Simulation summary

At the DFT (r2SCAN) level, a (123̄2) slab of Ba₄Zr₃O₉(TeO₃) [R3m] shows a surface energy of 1.01 J/m².
At the r2SCAN+rVV10 level, a (101̄1) slab of ordered Ba₂AgAsSe₀.₅S₀.₅ [P3̄m1] (remark: may be polar) shows a surface energy of 0.84 J/m².
According to DFT (r2SCAN), a (102) slab of silver zinc gallium selenide (AgZn₂GaSe₄) [I4̄2m] has a surface energy of 0.39 J/m².
At the DFT (r2SCAN) level, a (211) slab of sodium molybdenum oxide (NaMoO₃) [Im3̄] shows a surface energy of 1.28 J/m².
According to DFT (r2SCAN), a (221) slab of LiTaIr₂ intermetallic [Fm3̄m] has a surface energy of 2.82 J/m².
At the DFT (r2SCAN) level, the (211) surface of B2 IrAl [Pm-3m] shows a surface energy of 2.34 J/m².
At the DFT (r2SCAN) level, the (010) surface of V3Mn5Si16 [P21/m] shows a surface energy of 2.14 J/m².
According to r2SCAN+U, a (011̄1) slab of Ca₇BeMn₈Te₈O₄₈ [P3] has a surface energy of 1.07 J/m².
According to DFT (r2SCAN), a (111) slab of NbPtAl intermetallic [F4̄3m] (remark: may be polar) has a surface energy of 2.01 J/m².
According to DFT (r2SCAN), a (0001) slab of CdSb₂O₆ [P321] (remark: may be polar) has a surface energy of 1.28 J/m².
At the DFT (r2SCAN) level, a (101̄0) slab of titanium gallium nitride (Ti₃Ga₂N₂) [P6₃/mmc] shows a surface energy of 1.59 J/m².
At the r2SCAN+rVV10 level, a (21̄1̄1) slab of mercury cadmium fluoride (HgCd₂F₆) [P3₁12] shows a surface energy of 0.58 J/m².